[r2SCAN+rVV10] Te3S5 (P-1): calculated bandgap energy = 0.59 eV
[r2SCAN meta-GGA] NiTa4N3 (P6_3/mmc): calculated bandgap energy = 0.00 eV
[HSE06 hybrid DFT] Cd2Cr4TeS7 (R3m): calculated bandgap energy = 1.44 eV
[r2SCAN meta-GGA] LiPd2H4 (Fd-3m): calculated bandgap energy = 0.00 eV
[HSE06 hybrid DFT] orthorhombic lanthanum indium oxide (Pnma): calculated bandgap energy = 4.31 eV
[r2SCAN meta-GGA] CrB-type nickel monoboride: calculated bandgap energy = 0.00 eV [measured: band gap 0 eV (metallic, no gap)]
[r2SCAN+rVV10] GeS3 (C2): calculated bandgap energy = 2.35 eV [measured: GeS3 (amorphous): optical gap 2.73 eV]
[r2SCAN meta-GGA] Ru2WO6 (P321): calculated bandgap energy = 0.00 eV